DFT results

crystal	symmetry	case	theory	remark	ΔE<sub>f</sub> [eV]
CSc<sub>3</sub>	R-3m	Va<sub>C</sub><sup>×</sup> defect, supercell of 36 atoms, under scandium-rich conditions	PBEsol	-	0.15
BaPPd	P-6m2	Ba<sub>Pd</sub><sup>×</sup> defect, pure-element reservoirs, 24-atom supercell	WC	doubtful: it includes the strain energy of another functional's geometry	1.75
Hf<sub>2</sub>N<sub>6</sub>Nb<sub>3</sub>Ta	P3m1	Va<sub>Hf</sub><sup>×</sup> defect (site 1 of 2), pure-element reservoirs, 48-atom supercell	HSE06	doubtful: it includes the strain energy of another functional's geometry	2.64
YSc4AlN6	Pm	neutral N vacancy (next to 1 Al and 5 Sc), 24-atom cell, from the pure elements	r2SCAN	-	3.87
Ca<sub>2</sub>IKO<sub>6</sub>	R3	Ca<sub>I</sub><sup>×</sup> defect, pure-element reservoirs, 40-atom supercell	LAK	doubtful: it includes the strain energy of another functional's geometry	2.85
Ge<sub>3</sub>SeSnTe<sub>3</sub>	Pm	Va<sub>Ge</sub><sup>×</sup> defect (site 2 of 3), pure-element reservoirs, 32-atom supercell	PBEsol	-	0.38
Li<sub>4</sub>SSe	P4/mmm	Se<sub>S</sub><sup>×</sup> defect, pure-element reservoirs, 48-atom supercell	N12	-	0.31
C<sub>4</sub>HgN<sub>4</sub>Se<sub>4</sub>Zn	P1	Se<sub>i</sub><sup>×</sup> defect, pure-element reservoirs, 28-atom supercell	LDA	doubtful: it includes the strain energy of another functional's geometry	0.59
Ge<sub>3</sub>MgRh<sub>4</sub>Sr<sub>2</sub>	P-4m2	Ge<sub>Rh</sub><sup>×</sup> defect (site 2 of 3), pure-element reservoirs, 30-atom supercell	HSE06	doubtful: it includes the strain energy of another functional's geometry	2.39
HfZrTi4N6	P3m1	neutral Ti vacancy (site 3 of 4), 48-atom cell, from the pure elements	PBEsol	-	3.70
HfTiN2	P63/mmc	neutral Hf vacancy, 32-atom cell, from the pure elements	LAK	doubtful: it includes the strain energy of another functional's geometry	3.26
PdRh<sub>2</sub>Sn	I4/mmm	Va<sub>Pd</sub><sup>×</sup> defect, pure-element reservoirs, 32-atom supercell	SCAN	doubtful: it includes the strain energy of another functional's geometry	0.99
CrN<sub>4</sub>NbTi<sub>2</sub>	R3m	N<sub>i</sub><sup>×</sup> defect, pure-element reservoirs, 32-atom supercell	SevenNet-l3i5 (machine-learned potential)	-	2.96
Ti2Ta5Nb	I4/mmm	neutral Ta-on-Nb antisite, 32-atom cell, from the pure elements	r2SCAN	-	0.01
GaAl5PAs5	R3	neutral As vacancy (site 3 of 3), 24-atom cell, from the pure elements	LDA	doubtful: it includes the strain energy of another functional's geometry	4.08
AlAs<sub>2</sub>Ga<sub>5</sub>Sb<sub>4</sub>	Pm	Sb<sub>i</sub><sup>×</sup> defect, pure-element reservoirs, 24-atom supercell	optB86b-vdW	doubtful: it includes the strain energy of another functional's geometry	2.70
GeTaY	I4/mmm	Ta<sub>i</sub><sup>×</sup> defect, pure-element reservoirs, 30-atom supercell	r2SCAN+SOC	doubtful: it includes the strain energy of another functional's geometry	4.64
Si4Ge3Sn	Cmm2	neutral Ge vacancy (next to 1 Ge, 2 Si and 1 Sn), 32-atom cell, from the pure elements	LDA	doubtful: it includes the strain energy of another functional's geometry	2.80
CaMg2MnSe4	Fmmm	neutral Mg vacancy, 32-atom cell, from the pure elements	HSE06	doubtful: it includes the strain energy of another functional's geometry	4.20
Nb3W5	Im-3m	neutral H interstitial, 32-atom cell, Nb-rich	r2SCAN	-	0.10
Co<sub>3</sub>PtSc<sub>2</sub>	R-3m	O<sub>i</sub><sup>×</sup> defect, pure-element reservoirs, 24-atom supercell	r2SCAN	doubtful	-2.38
C<sub>5</sub>Ta<sub>2</sub>W<sub>3</sub>	P-6m2	Va<sub>W</sub><sup>×</sup> defect (site 2 of 2), pure-element reservoirs, 40-atom supercell	PBEsol	-	6.37
AlAu<sub>2</sub>Pd<sub>3</sub>	C2/m	Va<sub>Au</sub><sup>×</sup> defect (site 3 of 3), pure-element reservoirs, 36-atom supercell	r2SCAN+SOC	doubtful: it includes the strain energy of another functional's geometry	1.21
FeLiO<sub>4</sub>Si	Pc	Va<sub>O</sub><sup>×</sup> defect (site 2 of 4), pure-element reservoirs, 28-atom supercell	r2SCAN	-	5.35